First-principles data

Compound & Space group & Method & Magnetic anisotropy constant [MJ/m³] & Magnetic anisotropy energy [meV per magnetic atom] \\
\hline
hexagonal MnFe$_{6}$Ga & P$\bar{6}$m2 & r2SCAN + spin-orbit coupling & -0.0003 & 0.00 \\
MoFe$_{2}$ Laves phase & - & r2SCAN + spin-orbit coupling & -0.40 & -0.049 \\
orthorhombic MgTi$_{4}$ & Immm & r2SCAN + spin-orbit coupling & 0.014 & 0.0039 \\
hexagonal Co$_{3}$Pd & P6$_{3}$/mmc & r2SCAN + spin-orbit coupling & -2.73 & -0.27 \\